Simulation summary

InGaZnO₄ (amorphous), Zn atom (bonded to 5 O at 2.00 to 2.20 Å), defect-free, quenched sample 3; HSE06 on r²SCAN geometries (remark: such values missed their lab check; a learned potential made the glass); ⁶⁷Zn NMR quadrupolar coupling parameter C_Q 10.6 MHz